Compound, Symmetry, Case, Theory, Result, expt.
3C-Ag (1 1 1) surface, -, 12.0 Å thick film, PET-OMat-S (machine-learned potential), surface energy 0.69 J/m², Ag (Fm-3m): mean surface energy = 1.13 J/m²
InGaSe2, P-3m1, "sheet, 2 layers", DFT (LDA), cleavage energy 0.15 J/m², -